First-principles data

When ZnSbAs in P3m1 is calculated with PET-OMAD-S (machine-learned potential), the Voigt–Reuss–Hill shear modulus is 27.30 GPa, the polycrystalline Young's modulus (Hill) is 71.14 GPa, the C11 is 94.64 GPa, the C12 is 41.42 GPa, the C13 is 45.82 GPa and the C33 is 85.84 GPa. We ran PET-MAD-S 1.6+D3(BJ) (machine-learned potential) on Mg2Cd4ZnSe7 in R3m and found that its Voigt–Reuss–Hill shear modulus is 17.20 GPa, its polycrystalline Young's modulus (Hill) is 46.44 GPa, its C11 is 78.46 GPa, its C12 is 39.40 GPa, its C13 is 35.50 GPa and its C33 is 87.54 GPa. When InGaAlAs3 in Cm is calculated with PET-OMAD-S+D3(BJ) (machine-learned potential), the Voigt–Reuss–Hill shear modulus is 30.73 GPa, the polycrystalline Young's modulus (Hill) is 79.82 GPa, the Voigt-Reuss-Hill Poisson ratio ν_VRH is 0.299, the empirical Vickers hardness estimate is 4.640 GPa, the aggregate compressional wave velocity V_P is 4.588 km/s and the aggregate shear-wave velocity V_S is 2.458 km/s. We ran MACE-MPA-0 (machine-learned potential) on TaCu2In in Fm-3m and found that its Voigt–Reuss–Hill shear modulus is 52.14 GPa, its polycrystalline Young's modulus (Hill) is 141.3 GPa, its C11 is 189.0 GPa, its C12 is 149.1 GPa, its C44 is 97.03 GPa and its Voigt-Reuss-Hill Poisson ratio ν_VRH is 0.355.